Calculated properties

Li2MgSe2 (R3m) (bands: hse06, direction: fastest, kelvin: 300, field: 100, length: 50, deformation: 0.5) was studied in ensemble Monte Carlo (on r2SCAN's valleys corrected by HSE06, with an input set by hand) (remark: with an input chosen by hand), where its drift velocity of electrons at 100 kV/cm equals 0.96 10⁷ cm/s, its mean energy of electrons at 100 kV/cm equals 0.081 eV, its mean velocity of electrons over their first 50 nm at 100 kV/cm equals 0.92 10⁷ cm/s and its electron mobility along the field by Monte Carlo equals 130 cm²/(V s). LiYMg2Cd4Te8 (P-3m1) (bands: hse06, direction: fastest, kelvin: 300, field: 100, length: 50) was studied in ensemble Monte Carlo (on r2SCAN's valleys corrected by HSE06), where its drift velocity of electrons at 100 kV/cm equals 0.43 10⁷ cm/s, its mean energy of electrons at 100 kV/cm equals 0.060 eV, its mean velocity of electrons over their first 50 nm at 100 kV/cm equals 0.42 10⁷ cm/s and its electron mobility along the field by Monte Carlo equals 48 cm²/(V s).